With r²SCAN+rVV10 with HSE06 band edges, we obtain for orthorhombic Na₂S₅(011)/orthorhombic ZnGeN₂(010) a valence band discontinuity ΔEv (positive if higher in Na₂S₅) of 0.58 eV and a conduction band discontinuity ΔEc (positive if higher in Na₂S₅) of 0.09 eV. With r²SCAN+rVV10 with HSE06 band edges, we obtain for orthorhombic Ba₂ZnBi₂(011)/InSe(0001) (P6̄m2) a valence band discontinuity ΔEv (positive if higher in Ba₂ZnBi₂) of 1.69 eV and a conduction band discontinuity ΔEc (positive if higher in Ba₂ZnBi₂) of 0.62 eV. With r²SCAN+rVV10 with HSE06 band edges, we obtain for P63/mmc MoSe2(0001) on P-4m2 InGaP2(112) [zincblende (110)] a valence band discontinuity ΔEv (positive if higher in MoSe₂) of 0.22 eV and a conduction band discontinuity ΔEc (positive if higher in MoSe₂) of -0.16 eV. Calculations on cubic Lu₂O₃(100)/tetragonal Cu₂ZnGeS₄(001) with r²SCAN+rVV10 with HSE06 band edges yield a valence band discontinuity ΔEv (positive if higher in Lu₂O₃) of -1.86 eV and a conduction band discontinuity ΔEc (positive if higher in Lu₂O₃) of 2.19 eV. Calculations on cubic ZnS(111)A/β-BaO₂H₂(001) with r²SCAN+rVV10 with HSE06 band edges yield a valence band discontinuity ΔEv (positive if higher in ZnS) of 1.93 eV and a conduction band discontinuity ΔEc (positive if higher in ZnS) of -1.15 eV. Calculations on trigonal Te(101̄0)/trigonal MgCl₂(0001) with r²SCAN+rVV10 with HSE06 band edges yield a valence band discontinuity ΔEv (positive if higher in Te) of 4.31 eV and a conduction band discontinuity ΔEc (positive if higher in Te) of -2.28 eV. With r²SCAN+rVV10 with HSE06 band edges, we obtain for orthorhombic BaCO₃(001)/wurtz-kesterite Ag₂ZnSiS₄(010) a valence band discontinuity ΔEv (positive if higher in BaCO₃) of -0.40 eV and a conduction band discontinuity ΔEc (positive if higher in BaCO₃) of 2.89 eV. With r²SCAN+rVV10 with HSE06 band edges, we obtain for cubic AgBr(111)/rhombohedral TlBiS₂(0001) a valence band discontinuity ΔEv (positive if higher in AgBr) of -0.62 eV. Calculations on triclinic Te₃SeO₈(001)/tetragonal AlInP₂(100) [zincblende (110)] with r²SCAN+rVV10 with HSE06 band edges yield a valence band discontinuity ΔEv (positive if higher in Te₃SeO₈) of -1.98 eV and a conduction band discontinuity ΔEc (positive if higher in Te₃SeO₈) of -0.25 eV. With r²SCAN+rVV10 with HSE06 band edges, we obtain for orthorhombic BaTiO₃(100)/cubic LiCl(100) a valence band discontinuity ΔEv (positive if higher in BaTiO₃) of -0.36 eV and a conduction band discontinuity ΔEc (positive if higher in BaTiO₃) of -4.74 eV. Calculations on trigonal Ag₂BaS₂(101̄1)/wurtz-stannite Cu₂HgSiSe₄(010) with r²SCAN+rVV10 with HSE06 band edges yield a valence band discontinuity ΔEv (positive if higher in Ag₂BaS₂) of 0.24 eV and a conduction band discontinuity ΔEc (positive if higher in Ag₂BaS₂) of 1.19 eV. Calculations on tetragonal Sr₂ZnN₂(001)/cubic CdSe(100) with r²SCAN+rVV10 with HSE06 band edges yield a valence band discontinuity ΔEv (positive if higher in Sr₂ZnN₂) of 1.09 eV and a conduction band discontinuity ΔEc (positive if higher in Sr₂ZnN₂) of 1.32 eV.